Computed values

1. ZrBr2 (P-1): r²SCAN+rVV10 pressure coefficient of the band gap dE_g/dP -42.4 meV/GPa, calculated hydrostatic deformation potential of the gap (dE_g/dlnV) 1.12 eV, calculated aV (lowest direct gap) 0.97 eV, logarithmic volume derivative of the magnetic moment 0.94, bulk modulus of elasticity 26.5 GPa